Simulation summary

Formula; Space group; Functional; Result
ErAgTe2; P-421m; r²SCAN+rVV10 and r²SCAN; "wavenumber of the most intense Raman band 130 1/cm; area fraction of the most intense Raman line in per cent 45; scattering efficiency per unit path length and solid angle of the strongest Raman peak 2300 ×10⁻⁹ per cm per sr; total Raman scattering efficiency 5000 ×10⁻⁹ per cm per sr; average electronic permittivity εel 9.89"
MgZnO2; R-3m; DFT-r2SCAN; "wavenumber of the most intense Raman band 306 1/cm; area fraction of the most intense Raman line in per cent 73; scattering efficiency per unit path length and solid angle of the strongest Raman peak 43 ×10⁻⁹ per cm per sr; total Raman scattering efficiency 58 ×10⁻⁹ per cm per sr; average electronic permittivity εel 3.71"
YAgTeSe; P21; r²SCAN+rVV10 and r²SCAN; "wavenumber of the most intense Raman band 154 1/cm; area fraction of the most intense Raman line in per cent 36; scattering efficiency per unit path length and solid angle of the strongest Raman peak 1800 ×10⁻⁹ per cm per sr; total Raman scattering efficiency 5000 ×10⁻⁹ per cm per sr; average electronic permittivity εel 8.98"
YAl2N3; Cmc21; DFT-r2SCAN; "wavenumber of the most intense Raman band 513 1/cm; area fraction of the most intense Raman line in per cent 25; scattering efficiency per unit path length and solid angle of the strongest Raman peak 89 ×10⁻⁹ per cm per sr; total Raman scattering efficiency 350 ×10⁻⁹ per cm per sr; average electronic permittivity εel 5.05"
ScPt2In; Fm-3m; DFT-r2SCAN; wavenumber of the most intense Raman band 60 1/cm
Zn3BeS4; P-43m; DFT-r2SCAN; "wavenumber of the most intense Raman band 131 1/cm; area fraction of the most intense Raman line in per cent 44; scattering efficiency per unit path length and solid angle of the strongest Raman peak 110 ×10⁻⁹ per cm per sr; total Raman scattering efficiency 240 ×10⁻⁹ per cm per sr; average electronic permittivity εel 5.32"
Pr4O4Se3; Amm2; DFT-r2SCAN; "wavenumber of the most intense Raman band 212 1/cm; area fraction of the most intense Raman line in per cent 76; scattering efficiency per unit path length and solid angle of the strongest Raman peak 160000 ×10⁻⁹ per cm per sr; total Raman scattering efficiency 210000 ×10⁻⁹ per cm per sr; average electronic permittivity εel 7.17"
trigonal KLiSO4; -; DFT-r2SCAN; "wavenumber of the most intense Raman band 1008 1/cm; area fraction of the most intense Raman line in per cent 58; scattering efficiency per unit path length and solid angle of the strongest Raman peak 55 ×10⁻⁹ per cm per sr; total Raman scattering efficiency 95 ×10⁻⁹ per cm per sr; average electronic permittivity εel 2.19"
MgZnPdO4; Imma; DFT-r2SCAN; "wavenumber of the most intense Raman band 563 1/cm; area fraction of the most intense Raman line in per cent 45; scattering efficiency per unit path length and solid angle of the strongest Raman peak 2300 ×10⁻⁹ per cm per sr; total Raman scattering efficiency 5200 ×10⁻⁹ per cm per sr; average electronic permittivity εel 5.78"
GeAs4Se8; F-43m; r²SCAN+rVV10 and r²SCAN; "wavenumber of the most intense Raman band 85 1/cm; area fraction of the most intense Raman line in per cent 51; scattering efficiency per unit path length and solid angle of the strongest Raman peak 130000 ×10⁻⁹ per cm per sr; total Raman scattering efficiency 250000 ×10⁻⁹ per cm per sr; average electronic permittivity εel 13.83"
CaTi2O2(PO4)2; Fdd2; DFT-r2SCAN; "wavenumber of the most intense Raman band 662 1/cm; area fraction of the most intense Raman line in per cent 27; scattering efficiency per unit path length and solid angle of the strongest Raman peak 1600 ×10⁻⁹ per cm per sr; total Raman scattering efficiency 6100 ×10⁻⁹ per cm per sr; average electronic permittivity εel 3.84"
Ag6TaVS8; P-4m2; r²SCAN+rVV10 and r²SCAN; "wavenumber of the most intense Raman band 361 1/cm; area fraction of the most intense Raman line in per cent 22; scattering efficiency per unit path length and solid angle of the strongest Raman peak 820 ×10⁻⁹ per cm per sr; total Raman scattering efficiency 3700 ×10⁻⁹ per cm per sr; average electronic permittivity εel 4.99"